Computed values

Y2Ti3MoO12 (space group P-1) / r2SCAN / atomic volume: 11.4 Å3/atom
ZnSc2Se4 (space group Pnma) / r2SCAN / atomic volume: 23.8 Å3/atom
NbReB2 (space group Amm2) / r2SCAN / atomic volume: 10.6 Å3/atom
half-Heusler FeZrTe / r2SCAN / atomic volume: 18.5 Å3/atom